orthorhombic B4BiAsSb2 (Amm2) ((001) plane strained biaxially by -0.8%) was studied in B3PW91, where its computed E_gap equals 1.5 eV. Within HSE06, monoclinic disodium cyanamide (Na2CN2) (C2/m) ((001) plane strained biaxially by -1%) (remark: doubtful: the differences between the cells may be largely numerical noise or rounding) is found to have a computed E_gap of 4.2 eV. trigonal TiMoReTe6 (P3m1) was studied in PBEsol+SOC, where its computed E_gap equals 0.0 eV. Within LDA, orthorhombic WTi2IrO8 (Cmm2) (-0.75% uniaxial strain parallel to [001]) is found to have a computed E_gap of 0.0 eV.